DFT results

amorphous InGaZnO₄ (a-InGaZnO₄), O atom (neighbours Ga at 1.88 Å (which has 4 O), Zn at 2.02 Å (3 O), Zn at 2.06 Å (5 O), In at 2.34 Å (3 O); 2.62 Å from the defect) at an O vacancy (charge 0; the missing O was bonded to 1 In, 1 Ga and 1 Zn; nearest metals In at 1.6 Å, Ga at 1.6 Å, Zn at 2.7 Å, Zn at 3.1 Å and Ga at 3.4 Å)
functional: r²SCAN
remark: such values missed their lab check; a learned potential made the glass
¹⁷O quadrupolar coupling constant C_Q: -2.07 MHz
asymmetry ηQ of the quadrupole coupling tensor: 0.56

indium gallium oxide (amorphous, 1 In per 2 Ga), O atom (bonded to 3 Ga at 1.84 to 2.08 Å), quenched structure 2, no defects
functional: r²SCAN with semicore states
remark: such values missed their lab check; a learned potential made the glass
¹⁷O quadrupolar coupling constant C_Q: 5.66 MHz